clean (-111) face of HfO2 in the monoclinic phase, O atom (bonded to O and 2 Hf of the surface) of adsorbed atomic O, areal coverage of 0.76 per square nanometer
functional: PBEsol ΔSCF on r²SCAN+rVV10 geometries
remark: not checked against measurements; less sure, as electrons probably drifted into a level that the hole pulls down
shift in O 1s core ionisation energy relative to oxygen attached to 2 H in H2O gas: -2.07 eV

β-Si3N4(10-10) (NH2: 4.5 nm⁻², NH: 4.5 nm⁻²), band of the symmetric N-H stretch of hydrogen-bonded NH2 bonded to Si (6 modes per cell) at the reacting site before the step N-H* + HfCl4 → N-HfCl3* + HCl, computational cell 1.3 nm² in area
functional: r²SCAN+rVV10
remark: such values missed their lab check in r2SCAN+rVV10; rough for a hydrogen-bonded group
0→1 transition wavenumber (Morse oscillator estimate): 3253 cm⁻¹

gas-phase dissociative electron attachment e⁻ + MgCp(SiMe3) → Mg(SiMe3)⁻ + Cp
functional: PBE0-D3(BJ)//ωB97X-D3(BJ)
remark: not checked against measurements
thermochemical threshold at 0 K: 2.63 eV

a Si dangling bond (backed by three O) with added F near the interface of SiO2 on Si0.75Ge0.25(001) strained to Si, 3.6 Å into the amorphous SiO2 from interface 2
functional: HISS
remark: one site in one model; the site was built around H, so may be tight; a lower structure may be missing; not checked against measurements
fluorine binding energy (positive when bound, relative to the free atom) for a charge-conserving reaction at q = 0: 7.09 eV
binding energy with respect to free atomic fluorine (positive if favorable) for a Fermi level at the Si0.75Ge0.25 valence band edge: 7.09 eV
Eb vs. free F atom (EF = Ev + Eg/2 in Si0.75Ge0.25, > 0 if bound): 7.09 eV
fluorine binding energy referenced to the isolated atom in the n-type limit (Fermi energy at the CBM of Si0.75Ge0.25, positive if favorable): 7.09 eV

amorphous indium gallium oxide with an atomic In:Ga ratio of 1:2, O atom (neighbours Ga at 1.86 Å (which has 4 O), Ga at 1.87 Å (5 O), Ga at 1.91 Å (4 O); 3.06 Å from the defect) at an O vacancy (charge +2; the missing O was bonded to 2 Ga; nearest metals Ga at 1.9 Å, Ga at 2.7 Å, Ga at 2.8 Å, In at 2.8 Å and Ga at 3.1 Å)
functional: r²SCAN with a full core hole
remark: such values missed their lab check; a learned potential made the glass
O K-edge onset energy relative to that of the same atom in the defect-free cell: 0.16 eV
centre-of-gravity shift of the O K-edge absorption spectrum with respect to the same atom in the defect-free cell: 0.37 eV

NiAl in Pm-3m, Cl-O pair (Cl on Ni's site and O off-centre on a vacant Ni site), CsCl type structure, 108-site supercell
functional: r2SCAN meta-GGA
remark: not checked against measurements; may include binding to the vacancy beside O; the two sharing one site, which wasn't tried, may be lower; the interaction reaches far, so further shells and periodic images may matter; only an order of magnitude, with no vibrational entropy
log₁₀ K_pair at 100 °C (dilute-limit equilibrium ratio of pair concentration to the product of isolated-solute concentrations, all per host atom): 9.8
log₁₀ K_pair at 400 °C (dilute-limit equilibrium ratio of pair concentration to the product of isolated-solute concentrations, all per host atom): 5.9

rutile SnO2 in P42/mnm, Zn on Sn's site, charge -1, spin 1/2, about Cs symmetry, nucleus: Sn with 6 O at 2.06 to 2.07 Å, 4.8 Å from the atom with the most spin, mean of 2 alike
functional: DD-PBE0 on HSE06 geometries
Voronoi atomic spin population ρ: 0.000 electrons

first TS for hydrolysing the Al-P bond of the AlCl2(H2O)-PH2 cluster, a model of AlP, in acid with H3O⁺ in water, 3 further explicit waters, etchant at 1 mol/L, hydrolysis; at this point: H transfer
functional: ωB97M-V/SMD//B3LYP-D4
Wiberg bond order (WBO) of the aluminum–phosphorus bond to the leaving group: 0.73
charge of the central Al in Knizia's intrinsic atomic orbital scheme: 1.07 e
leaving-phosphorus IAO charge: -0.09 e

one Al adatom at the triangular-microfaceted B step of the Ru(0001) surface
functional: transition-state theory on RPBE with PBEsol's prefactor
remark: the same calculation in r2SCAN+rVV10 missed its lab check on barriers; the prefactor is assumed, and may be tenfold off
exchange rate per path for step descent at 25 °C: 260 s⁻¹
exchange rate per path for step descent at 100 °C: 28000 s⁻¹
exchange rate per path for step descent at 250 °C: 6.1e+06 s⁻¹
exchange rate per path for step descent at 400 °C: 1.2e+08 s⁻¹

Mg in P63/mmc, cleavage on the (0001) plane
functional: r2SCAN meta-GGA
remark: this method missed its lab check; leaves out plastic flow and lattice trapping
ideal brittle (Griffith) fracture toughness under mode I loading: 0.282 MPa m^0.5

bare Rh(111), ordered monolayer of the phosphonic acid C6H7O3P (R-PO(OH)2 → RPO3H* + ½ H2, R = phenyl), 4.02 molecules per nm², 2 per cell
functional: rev-vdW-DF2
remark: not checked against measurements
monolayer formation energy per molecule from the uncoated substrate and the vapor (negative values favorable): -1.86 eV
monolayer formation energy per unit area from the uncoated surface and the gas (negative if favourable): -7.5 eV/nm²
bare-surface work function Φ0: 5.45 eV

bare Si(100), with buckled dimers (p(2×2)), band of the Si-N stretch of N bonded to two C and Si (mixed with the symmetric N-C stretch of CH3 bonded to N; one mode per cell) at the reacting site after the step SiMe3(NMe2) → SiMe3* + NMe2*, 1.2 nm² cell
functional: r²SCAN+rVV10
remark: not checked against measurements; the product may have lower forms
absolute IR intensity A per cell (E-field perpendicular to the surface): 3.8 km/mol

the reaction Mo(HN(CH3)2)(N(CH3)2)2(NH2)* → Mo(N(CH3)2)2(NH2)* + HN(CH3)2* on Mo/N-terminated β-Mo2N(001)
functional: RPBE//rev-vdW-DF2
remark: the program warned about an electronic state; only an estimate, as no saddle converged
activation energy from the adsorbed reactant: 0.54 eV

3R-MoS2, Ba_Mo defect
functional: r²SCAN+rVV10
remark: the spin is unsure; this charge state isn't settled
μ_Ba in the PAW sphere at defect charge state q = 0: 0.02 μ_B

silicon dangling-bond defect with one germanium, one oxygen and one silicon neighbor close to the interface of SiO2 on Si0.5Ge0.5(001) strained to the silicon lattice constant, 0.7 Å into the Si0.5Ge0.5 from interface 2, total charge 0, reaction: Si• + HF → Si-F + H
functional: r2SCAN meta-GGA
remark: one path at one site in one model; the released atom ends up bonded, not free; an end point may not be fully relaxed; the path dips below its end; not checked against measurements
final-state energy, EFS, with the bare neutral dangling bond and HF in the gas phase as the energy zero: -0.76 eV

(0001) face of 4H-SiC fully covered with OH, one on each surface Si atom, ordered monolayer of the aminosilane C16H34F3NSi (O-H* + R-SiMe2(NMe2) → O-SiMe2R* + HNMe2, R = 12,12,12-trifluorododecyl), molecular coverage 3.05 nm⁻², 1 per periodic cell
functional: rev-vdW-DF2
remark: this kind of calculation missed its lab check; on the hexagonally stacked one of this polytype's two terraces; such tilts were far too large; the reference surface relaxed to a lower form
θ_tilt of the chains (vs surface normal): 50 degrees